Calculated properties

Within r2SCAN+rVV10, bis(cyclopentadienyl)nickel adsorbed on a full inhibitor layer of (dimethylamino)trimethylsilane (bound by SiMe3(NMe2) → SiC5H14N* + ½ H2; 1.9 per nm²) on bare Ru(0001) surface (cell footprint 1.57 nm²) (remark: not checked against measurements) is found to have a molecular adsorption energy (negative if bound) of -0.52 eV.